Computed values

Crystal  Case  Method  Surface formation energy [J/m^2]
stannite copper zinc germanium sulfide(101) surface  terminated by half a layer of Zn over S  r²SCAN  0.72